Task: estimate the PBEsol+D3 result for BaSrAt4 [P-3m1] (1 + 1 superlattice).
Answer: CBM effective mass 0.22 mₑ

Task: estimate the DFT (PBEsol) result for Sc₂SeSF₂ [P4mm, #99] (1 + 1 superlattice).
Answer: CBM effective mass 0.45 mₑ

Q: What does DFT (PBEsol) give for MgHgS₂ [I-42d, #122]?
A: The CBM effective mass is 0.17 mₑ.

Task: estimate the GLLB-SC result for CdZn₅Se₃S₃ [R3, #146] (1 + 1 superlattice).
Answer: CBM effective mass 0.16 mₑ

Q: What does DFT-LDA give for InCl (indium(I) chloride) [Fm-3m, #225]?
A: The CBM effective mass is 0.20 mₑ.

Q: What does rev-vdW-DF2 give for Tl₂Ag₂SeS [P4mm, #99] (1 + 1 superlattice) (remark: doubtful: the gap is so narrow that the bands may be inverted)?
A: The CBM effective mass is 0.15 mₑ.

Task: estimate the r2SCAN meta-GGA result for Ba3SrCa4Sn2Si2 [P1] (2 + 2 superlattice).
Answer: CBM effective mass 0.28 mₑ

Task: estimate the r2SCAN meta-GGA result for Pb₂CdS₃ [Immm, #71] (remark: doubtful).
Answer: CBM effective mass 0.26 mₑ